- B3 (zinc blende) AlN substitutionally doped with 2.08 cation% Mg and 2.08 anion% O, no applied stress, one SQS realization with cell contents Al₄₇MgN₄₇O: r²SCAN+rVV10 effective CN of Al 4.0, mean Al bond length 1.889 Å, effective CN of Mg 4.0, mean Mg bond length 2.017 Å, effective CN of N 4.0, mean N bond length 1.890 Å
- gaseous NH2OH, name: hydroxylamine: r²SCAN-D4//ωB97X-D3(BJ) (remark: this method's mean absolute error is over its lab check's limit) vertical ionisation energy (VIE) 10.39 eV